First-principles data

tetragonal Al2GaP2As (#119), uniaxial [110] strain of +4.5%; r²SCAN; calculated smallest direct gap 1.791 eV
orthorhombic RhIrW2 (#65); WC; calculated band gap 0.00 eV
tetragonal PtBaTe (#109); HSE06; bulk modulus 65 GPa
orthorhombic Au4LaSr (#65); PET-OMat-S (machine-learned potential); highest zone-centre vibration of the computed cell 128.9 cm⁻¹
trigonal BiPbCsCl6 (#149); PBEsol (remark: doubtful); hole mass (harmonic mean over directions) 9.264 m_e
trigonal Al3B3As4Sb2 (#156), +0.75% biaxial strain parallel to (0001); r²SCAN (remark: without LO-TO splitting); highest zone-center phonon 617 cm⁻¹
rhombohedral Mo2VN3 (#155); vdW-DF-cx (remark: doubtful: it includes the strain energy of another functional's geometry); formation energy -1.10 eV per atom
cubic Cu5Ti (#216); MACE-MPA-0 (machine-learned potential); lowest optical phonon at the zone centre (negative if imaginary) 61.28 cm⁻¹